| Compound | Symmetry | System | Theory | Remark | Surface formation energy [J/m^2] |
|---|---|---|---|---|---|
| RbNa2TaSe4 (100) surface | I-42m | 11.3 Å slab | HSE | - | 0.19 |
| WIr3 (001) surface | Pmmn | 9.6 Å slab | HSE | doubtful: it includes the strain energy of another functional's geometry | 3.25 |
| Cd5SSe2Te2 (010) surface | Cm | 6.6 Å slab | mBEEF | doubtful: it includes the strain energy of another functional's geometry | 0.29 |
| Rb2AgNbSe4 (100) surface | Fddd | 7.5 Å slab | GGA-PBEsol | - | 0.91 |
| Zr2FeSi2 (010) surface | C2/m | 3.9 Å slab | GGA-PBEsol | - | 2.56 |
| Ti2RuRh (110) surface | Fm-3m | 10.8 Å slab | vdW-DF3-opt1 | doubtful: it includes the strain energy of another functional's geometry | 2.28 |
| Sr3Mg2Al4 (010) surface | C2/m | 9.6 Å slab | optB88-vdW | doubtful: it includes the strain energy of another functional's geometry | 0.81 |
| Sr3PdP4 (010) surface | Immm | 13.6 Å slab | SevenNet-0 (machine-learned potential) | - | 0.60 |
| Zr2Ni7 (001) surface | C2/m | 6.0 Å slab | r²SCAN | - | 2.38 |
| CoNiCuAl | F-43m | (110) surface, 6.0 Å film | GGA-PBEsol | - | 2.26 |
| Zr5NiZn4 (110) surface | P4/mmm | 9.2 Å slab | GGA-PBEsol | - | 1.82 |
| Pd4AuZn5 | P4/mmm | (110) surface, 4.1 Å film | PET-OMat-S (machine-learned potential) | - | 1.10 |
| CrPd2Au6 (010) surface | C2/m | 4.0 Å slab | WC | not the ground state; doubtful: it includes the strain energy of another functional's geometry | 1.70 |
| LiCaAs (001) surface | Pnma | 11.8 Å slab | r²SCAN | - | 0.88 |
| Fe4Pt3Ni (110) surface | P4/mmm | 3.8 Å slab | r²SCAN | - | 2.23 |
| NbRu3Co2Al4 | P4mm | (110) surface, 8.5 Å film | GGA-PBEsol | - | 2.33 |